Computed values

Within r2SCAN, Co$_{4}$InSn$_{4}$Pb$_{3}$ (Amm2) is found to have a density of states within about 0.4 eV of the Fermi energy of 0.673 states/eV per atom and a mixing enthalpy with respect to P4/mbm CoInSn and P4/mbm CoSnPb of 1.552 meV atom⁻¹.